Computed values

When CuScTe2 (space group P3m1) is calculated with DFT-HSE06, the calculated least direct gap is 1.47 eV, the calculated band gap with spin-orbit coupling is 0.57 eV and the calculated least direct gap with spin-orbit coupling is 1.20 eV.
We ran r2SCAN+rVV10 on K3AgAu2Cl9 (space group P-3m1, No. 164) and found that its electrons per atom (filled shells, K 3p) is 6.0, its band centre from the Fermi level (filled shells, K 3p) is -13.25 eV, its electrons per atom (filled shells, Ag 4d) is 9.6, its band centre from the Fermi level (filled shells, Ag 4d) is -3.47 eV, its electrons per atom (filled shells, Au 5d) is 9.3 and its band centre from the Fermi level (filled shells, Au 5d) is -3.95 eV.
When ScAlCl6 (space group C2, No. 5) is calculated with r2SCAN+rVV10, the electron mass (along b) is 4.4 m_e, the electron mass (at 4° from a) is 4.5 m_e and the electron mass (at 4° from the normal to the ab plane) is 22 m_e.
We ran r2SCAN+U on Cu2SnV3(PO4)6 (space group P1, No. 1) and found that its calculated least direct gap is 0.05 eV and its calculated band gap with spin-orbit coupling is 0.05 eV.
We ran r2SCAN+rVV10 on Ba3ThSe5S2 (space group Imm2, No. 44) and found that its distance to the next valence band is 0.23 eV.
We ran DFT-r2SCAN on Sc2Ta (space group C2/m) and found that its unscreened plasma energy of free electrons is 2.28 eV, its least unscreened plasma energy over polarisations is 1.80 eV, its lowest plasmon is 15.44 eV, its sunlight absorbed by an opaque piece is 42 %, its daylight through a 10 nm film is 17 % and its width of hyperbolic range is 0.00 eV.
When WNiRhPt (space group I-4m2, No. 119) is calculated with DFT-r2SCAN, the states at Fermi level with spin-orbit coupling is 0.54 per eV per atom and the cohesive energy with spin-orbit coupling is 5.89 eV/atom.
We ran r2SCAN+U on MgFeTiO4 (space group P41) and found that its electron mass (in the ab plane) is 1.4 m_e and its electron mass (along c) is 2.5 m_e.
We ran DFT-r2SCAN on TaMoGaC (space group P-6m2, No. 187) and found that its permittivity at 633 nm (ε1) is 4.1 and its permittivity at 633 nm (ε2) is 15.
We ran r2SCAN+rVV10 on AuSeO3 (space group P-1, No. 2) and found that its volume is 16.2 Å³/atom.
When Cr2NiRh5 (space group I4/mmm) is calculated with DFT-r2SCAN, the plasma frequency is 6.31 eV, the rms Fermi velocity is 4.25 ×10⁵ m/s, the resistivity times mean free path is 5.73 ×10⁻¹⁶ Ω m², the lowest plasma frequency is 6.18 eV, the highest plasma frequency is 6.38 eV and the resistivity times mean free path along best axis is 5.58 ×10⁻¹⁶ Ω m².
When BaEuSiS4 (space group P21/m, No. 11) is calculated with r2SCAN+rVV10, the magnetisation is 0.47 T.
We ran DFT-r2SCAN on Ba2Co2Ge2C (space group P-1, No. 2) and found that its formation energy is -0.29 eV/atom.
When Rb2HfBr5F (space group I4mm, No. 107) is calculated with r2SCAN+rVV10, the mean Bader charge (Rb) is 0.88 e, the mean Bader charge (Hf) is 2.44 e, the mean Bader charge (Br) is -0.69 e and the mean Bader charge (F) is -0.74 e.
When La3Rh7Sn2 (space group R-3m, No. 166) is calculated with DFT-r2SCAN, the mean Bader basin volume (La) is 20.9 Å³, the mean Bader basin volume (Rh) is 19.3 Å³ and the mean Bader basin volume (Sn) is 17.3 Å³.
We ran DFT-r2SCAN on SrAu5Si2Bi (space group P4/mmm, No. 123) and found that its states at Fermi level with spin-orbit coupling is 0.37 per eV per atom.
We ran DFT-r2SCAN on CrNiP2 (space group Pmc21, No. 26) and found that its plasma frequency is 1.91 eV, its rms Fermi velocity is 2.36 ×10⁵ m/s, its resistivity times mean free path is 35.1 ×10⁻¹⁶ Ω m², its lowest plasma frequency is 1.63 eV, its highest plasma frequency is 2.27 eV and its resistivity times mean free path along best axis is 27.5 ×10⁻¹⁶ Ω m².
When TiCo6P4 (space group P-6m2) is calculated with DFT-r2SCAN, the mean Bader charge (Ti) is 1.53 e, the mean Bader charge (Co) is 0.14 e and the mean Bader charge (P) is -0.59 e.
When Mn2As (space group Pm) is calculated with DFT-r2SCAN, the bulk modulus is 75 GPa.
When Ru2Si (space group Pnma, No. 62) is calculated with DFT-r2SCAN, the colour CIELAB (L*) is 82, the colour CIELAB (a*) is 0.00, the colour CIELAB (b*) is 0.00 and the colour CIELAB (C*) is 0.00.
When Ca2Ni2Zn15 (space group R-3m, No. 166) is calculated with DFT-r2SCAN, the unscreened plasma energy of free electrons is 4.09 eV, the least unscreened plasma energy over polarisations is 3.78 eV, the lowest plasmon is 11.97 eV, the plasmonic quality −ε1/ε2 at 633 nm is 0.57, the sunlight absorbed by an opaque piece is 28 % and the daylight through a 10 nm film is 21 %.
When HfCuAgZn (space group F-43m) is calculated with DFT-r2SCAN, the formation energy is -0.07 eV/atom.
When LaAuGa (space group Pnma, No. 62) is calculated with DFT-r2SCAN, the interband ε2 (3 eV) is 8.4 and the interband ε2 (5 eV) is 8.3.
We ran r2SCAN+rVV10 on C12H24Br8Fe2N24Zn (space group P-3) and found that its field gradient Vzz (Zn) is 0.55 ×10²¹ V/m², its field gradient's asymmetry (Zn) is 0.00, its quadrupole coupling size (Zn) is 1.63 MHz, its highest NQR line (Zn) is 0.488 MHz, its field gradient Vzz (Fe) is -0.95 ×10²¹ V/m² and its field gradient's asymmetry (Fe) is 0.00.
When Sr6PtBi2 (space group P-62m, No. 189) is calculated with r2SCAN+rVV10, the log moment slope with log volume is 0.81 and the hydrostatic bulk modulus is 32.4 GPa.
When Ba4SeS3 (space group P2/m, No. 10) is calculated with r2SCAN+rVV10, the electron mass (along c) is 0.43 m_e, the electron mass (along b) is 0.75 m_e and the electron mass (along a) is 0.79 m_e.
We ran DFT-r2SCAN on Y3Au4Ge2Si2 (space group Immm) and found that its interband ε2 (3 eV) is 18 and its interband ε2 (5 eV) is 7.4.
When LiSc2MgHg4 (space group R-3m, No. 166) is calculated with DFT-r2SCAN, the mean Bader basin volume (Li) is 3.7 Å³, the mean Bader basin volume (Sc) is 12.0 Å³, the mean Bader basin volume (Mg) is 6.5 Å³ and the mean Bader basin volume (Hg) is 31.5 Å³.
We ran DFT-r2SCAN on YScRh2 (space group Fm-3m, No. 225) and found that its nearest neighbours (Sc–Rh) is 2.87 Å and its nearest neighbours (Y–Rh) is 2.87 Å.
We ran r2SCAN+rVV10 on Ba2Cu2PaSe5 (space group C2/m) and found that its distance to the next valence band of its spin is 0.61 eV.
When WMoSe4 (space group Cmm2, No. 35) is calculated with r2SCAN+rVV10, the field gradient Vzz (W) is -18.1 ×10²¹ V/m², the field gradient's asymmetry (W) is 0.01, the field gradient Vzz (Mo) is -6.64 ×10²¹ V/m², the field gradient's asymmetry (Mo) is 0.18, the quadrupole coupling size (Mo) is 3.53 MHz and the highest NQR line (Mo) is 1.05 MHz.
When BaAu2As2 (space group P21/m, No. 11) is calculated with DFT-r2SCAN, the elastic constant (C46) is 1.0 GPa.